First-principles data

| compound | space group | theory | result |
|---|---|---|---|
| In5BiSe | No. 164 | r2SCAN+rVV10 | crystallographic density Dx 6.87 g cm⁻³; cohesive energy 2.76 eV per atom; total DOS at the Fermi energy 0.354 per eV per atom |
| NbWCo2 | No. 147 | DFT-r2SCAN | crystallographic density Dx 11.66 g cm⁻³; decomposition energy (negative if stable) 61 meV atom⁻¹; cohesive energy 5.97 eV per atom; total DOS at the Fermi energy 0.58 per eV per atom |
| Co4Ni4Zn | I4/mmm | DFT-r2SCAN | crystallographic density Dx 9.06 g cm⁻³; decomposition energy (negative if stable) 76 meV atom⁻¹; cohesive energy 4.33 eV per atom; total DOS at the Fermi energy 0.82 per eV per atom |
| TiSbTe4 | No. 1 | r2SCAN+rVV10 | crystallographic density Dx 6.04 g cm⁻³; decomposition energy (negative if stable) 13 meV atom⁻¹; cohesive energy 3.41 eV per atom; total DOS at the Fermi energy 0.21 per eV per atom |
| V4Mn4C | No. 123 | DFT-r2SCAN | crystallographic density Dx 6.60 g cm⁻³; decomposition energy (negative if stable) 46 meV atom⁻¹; cohesive energy 4.62 eV per atom; total DOS at the Fermi energy 0.47 per eV per atom |
| NiSb2Te5 | No. 1 | r2SCAN+rVV10 | crystallographic density Dx 6.55 g cm⁻³; decomposition energy (negative if stable) 46 meV atom⁻¹; cohesive energy 3.00 eV per atom; total DOS at the Fermi energy 0.18 per eV per atom |
| Ru3Ge | No. 11 | DFT-r2SCAN | crystallographic density Dx 11.44 g cm⁻³; decomposition energy (negative if stable) 52 meV atom⁻¹; cohesive energy 5.78 eV per atom; total DOS at the Fermi energy 0.52 per eV per atom |
| WMo2N3 | No. 12 | DFT-r2SCAN | crystallographic density Dx 10.57 g cm⁻³; decomposition energy (negative if stable) 16 meV atom⁻¹; cohesive energy 6.12 eV per atom; total DOS at the Fermi energy 0.13 per eV per atom |